First-principles data

Q: What does HSE06 give for a Pt_Zn center in wurtzite ZnO (charge +2, spin 1, about C3v symmetry, nucleus: Zn with 4 O at 1.94 to 2.02 Å, 3.36 Å from the atom with the most spin, mean of 6 alike) (remark: the ground state is unsure)?
A: The quadrupole coupling constant of ⁶⁷Zn is 17.3 MHz, the η_EFG is 0.13, the Voronoi atomic spin population ρ is 0.008 electrons, the s contribution to the site's PAW-sphere spin magnetisation is -0.001 electrons, the p-orbital spin population in the atom's PAW sphere is 0.001 electrons and the atomic d spin population ρ_d (PAW sphere) is 0.008 electrons.

Q: What does r2SCAN on HSE06 geometries give for Li on Zn's site next to N on O's site in InGaZnO4 (P2/m) (Ga and Zn ordered in rows, charge +1, spin 1/2, on the O site with 2 Ga and 2 Zn at a mean 2.03 Å, about C1 symmetry, nucleus: Zn with 4 O at 1.95 to 2.21 Å, 2.34 Å from the atom with the most spin) (remark: this charge is never the stable one)?
A: The quadrupole coupling constant of ⁶⁷Zn is 29.5 MHz and the Voronoi atomic spin population ρ is 0.041 electrons.